Simulation summary

When Cu3MoO6 (P1) is calculated with a learned potential, which relaxed it where DFT didn't, the volume, as a learned potential alone relaxes it is 10.78 Å³ per atom, the formation energy, as a learned potential alone relaxes it is -1.185 eV per atom and the energy above rivals, as a learned potential alone relaxes it is 78 meV per atom.
When CsRb2Bi (Fm-3m) is calculated with HSE, the net magnetic moment is 0.00 μB per atom.
We ran GGA-PBE on Zr6NiSb2 (P-62m) and found that its formation energy is -0.59 eV per atom.
When LaMnNiP2 (P4/nmm) is calculated with r2SCAN+rVV10, the volume is 17.2 Å³ per atom.